With r²SCAN, we obtain for the cesium aluminum hydride CsAlH4 (Pnma, orthorhombic) an electron band mass of 1.10 mₑ.
With r2SCAN+rVV10, we obtain for Rb2KNa3Br6 (C2/m) an electron band mass of 0.36 mₑ.
Calculations on the strontium bismuth ruthenium oxide Sr2BiRuO6 (C2/m, monoclinic) with r²SCAN yield an electron band mass of 0.73 mₑ.
Calculations on the francium potassium silver arsenide FrK2Ag3As2 (R-3m, rhombohedral) with r2SCAN+rVV10 yield an electron band mass of 0.26 mₑ.
With r2SCAN+rVV10, we obtain for the sodium calcium zinc selenide Na2CaZn2Se4 (C2/m, monoclinic) an electron band mass of 0.23 mₑ.
With r2SCAN+U, we obtain for the silver manganese chromium chloride AgMnCrCl6 (P-31c, trigonal) an electron band mass of 3.70 mₑ.
Calculations on the sodium manganese sulfide Na2MnS3 (C2/m, monoclinic) with r²SCAN yield an electron band mass of 2.70 mₑ.
Calculations on the cesium rubidium iron fluoride CsRbFeF6 (I-4m2, tetragonal) with r2SCAN+U yield an electron band mass of 4.70 mₑ.
With r2SCAN+rVV10, we obtain for K2TcI4Br2 (C2/m, monoclinic) an electron band mass of 2.30 mₑ.
Calculations on C5H9LuN2O8 (C2221, orthorhombic) with r2SCAN+rVV10 yield an electron band mass of 5.70 mₑ.
With r²SCAN, we obtain for TlPO3 (P-421c, tetragonal) an electron band mass of 0.69 mₑ.
With r²SCAN, we obtain for the potassium zinc plutonium oxide KZnPuO5 (C2/c, monoclinic) an electron band mass of 2.60 mₑ.
Calculations on KBiGeO4 (P21/m, monoclinic) with r²SCAN yield an electron band mass of 1.00 mₑ.
With r2SCAN+rVV10, we obtain for the francium thallium arsenide Fr2TlAs (Amm2, orthorhombic) an electron band mass of 0.57 mₑ.
Calculations on C13H8Cl4N2 (P-1, triclinic) with r2SCAN+rVV10 yield an electron band mass of 4.70 mₑ.
With r2SCAN+rVV10, we obtain for C18H12CuIN6S2 (P-1, triclinic) an electron band mass of 16.00 mₑ.
Calculations on Ca3Y2UN6 (C2/m) with r²SCAN yield an electron band mass of 4.20 mₑ.
With r²SCAN, we obtain for SrAt2·2H2O (C2/c, monoclinic) an electron band mass of 0.23 mₑ.
Calculations on C12H24Br2N6S3Zn (R3, rhombohedral) with r2SCAN+rVV10 yield an electron band mass of 6.30 mₑ.
With r²SCAN, we obtain for the palladium uranium sulfide PdU2S4 (Fdd2, orthorhombic) an electron band mass of 5.00 mₑ.
Calculations on the sodium rhodium titanium sulfide Na3Rh3TiS8 (R-3m, rhombohedral) with r²SCAN yield an electron band mass of 0.66 mₑ.
With r2SCAN+U, we obtain for the yttrium molybdenum oxide Y4Mo4O11 (Pbam, orthorhombic) an electron band mass of 4.30 mₑ.
With r2SCAN+U, we obtain for NaUO2(CO3) (Pmn21, orthorhombic) an electron band mass of 44.00 mₑ.
With r2SCAN+rVV10, we obtain for K2NaHTe (P4/mmm, tetragonal) an electron band mass of 0.44 mₑ.
With r²SCAN, we obtain for the thallium chromium zirconium sulfide Tl2CrZr2S6 (C2/m, monoclinic) an electron band mass of 1.20 mₑ.
Calculations on Na2CuAsS4 (I-4, tetragonal) with r²SCAN yield an electron band mass of 2.00 mₑ.
With r²SCAN, we obtain for the calcium palladium fluoride CaPdF5 (C2/c, monoclinic) an electron band mass of 3.00 mₑ.
Calculations on Cs3GeS3 (C2/m, monoclinic) with r2SCAN+rVV10 yield an electron band mass of 0.76 mₑ.
With r²SCAN, we obtain for BaBON (P21/c, monoclinic) an electron band mass of 0.87 mₑ.
With r2SCAN+rVV10, we obtain for the strontium cerium neptunium arsenide Sr2CeNpAs4 (P2/m, monoclinic) an electron band mass of 39.00 mₑ.
With r2SCAN+rVV10, we obtain for the rubidium palladium scandium chloride RbPdScCl6 (P312, trigonal) an electron band mass of 11.00 mₑ.
Calculations on the potassium lithium thallium chloride K2LiTl3Cl6 (C2/m, monoclinic) with r2SCAN+rVV10 yield an electron band mass of 0.82 mₑ.